At the r2SCAN+rVV10 level, the reaction N-H* + ZnEt2 → N-ZnEt* + C2H6 (first ligand exchange) on β-Si₃N₄(0001) surface with 6.0 NH₂/nm² and 6.0 NH/nm² (1.50 nm² supercell) shows a Bader partial charge of the reacting nitrogen atom at the transition state of -1.70 e, a Bader partial charge of the reacting hydrogen atom at the transition state of 0.38 e, a Bader partial charge of the reacting zinc atom at the transition state of 0.93 e and a Bader partial charge of the reacting carbon atom at the transition state of -0.36 e.